Calculated properties

Within r²SCAN+rVV10, Fr2RbH3 in I4/mmm is found to have an average atomic basin volume of francium from Bader analysis of 45.6 Å3, an average atomic basin volume of rubidium from Bader analysis of 33.2 Å3 and an average atomic basin volume of hydrogen from Bader analysis of 19.9 Å3. Rb3Nd2PmS6 in C2/m was studied in r²SCAN+rVV10, where its average atomic basin volume of rubidium from Bader analysis equals 27.8 Å3, its average atomic basin volume of neodymium from Bader analysis equals 19.3 Å3, its average atomic basin volume of promethium from Bader analysis equals 18.7 Å3 and its average atomic basin volume of sulfur from Bader analysis equals 34.3 Å3. SrCoN in Pnma was studied in DFT (r2SCAN), where its average atomic basin volume of strontium from Bader analysis equals 19.3 Å3, its average atomic basin volume of cobalt from Bader analysis equals 18.9 Å3 and its average atomic basin volume of nitrogen from Bader analysis equals 16.5 Å3. Within DFT (r2SCAN), FeAl6Ge2 in P-62m is found to have an average atomic basin volume of iron from Bader analysis of 29.8 Å3, an average atomic basin volume of aluminum from Bader analysis of 9.4 Å3 and an average atomic basin volume of germanium from Bader analysis of 28.1 Å3. TiPt4Zn2Ga in P4/mmm was studied in DFT (r2SCAN), where its average atomic basin volume of titanium from Bader analysis equals 8.9 Å3, its average atomic basin volume of platinum from Bader analysis equals 19.2 Å3, its average atomic basin volume of zinc from Bader analysis equals 10.5 Å3 and its average atomic basin volume of gallium from Bader analysis equals 10.7 Å3. Sc3Mg2Ga4 in C2/m was studied in DFT (r2SCAN), where its average atomic basin volume of scandium from Bader analysis equals 13.5 Å3, its average atomic basin volume of magnesium from Bader analysis equals 6.8 Å3 and its average atomic basin volume of gallium from Bader analysis equals 29.1 Å3. Ca2Au2Al in C2/c was studied in DFT (r2SCAN), where its average atomic basin volume of calcium from Bader analysis equals 14.8 Å3, its average atomic basin volume of gold from Bader analysis equals 34.2 Å3 and its average atomic basin volume of aluminum from Bader analysis equals 18.6 Å3. Within DFT (r2SCAN), RhPdAuSn in Pmmm is found to have an average atomic basin volume of rhodium from Bader analysis of 16.4 Å3, an average atomic basin volume of palladium from Bader analysis of 15.9 Å3, an average atomic basin volume of gold from Bader analysis of 18.1 Å3 and an average atomic basin volume of tin from Bader analysis of 15.3 Å3. Within r²SCAN+rVV10, Tb5Sb3 in P63/mcm is found to have an average atomic basin volume of terbium from Bader analysis of 21.7 Å3 and an average atomic basin volume of antimony from Bader analysis of 36.7 Å3. Sr2IrSnN in P4/mmm was studied in DFT (r2SCAN), where its average atomic basin volume of strontium from Bader analysis equals 19.1 Å3, its average atomic basin volume of iridium from Bader analysis equals 28.1 Å3, its average atomic basin volume of tin from Bader analysis equals 40.4 Å3 and its average atomic basin volume of nitrogen from Bader analysis equals 13.2 Å3. Within DFT (r2SCAN), MnPd6In5 in Cmmm is found to have an average atomic basin volume of manganese from Bader analysis of 12.1 Å3, an average atomic basin volume of palladium from Bader analysis of 18.6 Å3 and an average atomic basin volume of indium from Bader analysis of 16.2 Å3. Within DFT (r2SCAN), Cr2MnCo in Pmmm is found to have an average atomic basin volume of chromium from Bader analysis of 11.9 Å3, an average atomic basin volume of manganese from Bader analysis of 11.9 Å3 and an average atomic basin volume of cobalt from Bader analysis of 13.6 Å3. Mg2Rh4Zn3 in C2/m was studied in DFT (r2SCAN), where its average atomic basin volume of magnesium from Bader analysis equals 5.1 Å3, its average atomic basin volume of rhodium from Bader analysis equals 19.8 Å3 and its average atomic basin volume of zinc from Bader analysis equals 12.6 Å3. Within r²SCAN+rVV10, Ce4GePo3 in I4/mmm is found to have an average atomic basin volume of cerium from Bader analysis of 24.5 Å3, an average atomic basin volume of germanium from Bader analysis of 40.5 Å3 and an average atomic basin volume of polonium from Bader analysis of 44.3 Å3. Ag14AuIn in Amm2 was studied in DFT (r2SCAN), where its average atomic basin volume of silver from Bader analysis equals 17.4 Å3, its average atomic basin volume of gold from Bader analysis equals 20.5 Å3 and its average atomic basin volume of indium from Bader analysis equals 17.4 Å3. Within DFT (r2SCAN), Sr2AgSn3 in Fmmm is found to have an average atomic basin volume of strontium from Bader analysis of 21.8 Å3, an average atomic basin volume of silver from Bader analysis of 29.6 Å3 and an average atomic basin volume of tin from Bader analysis of 37.6 Å3.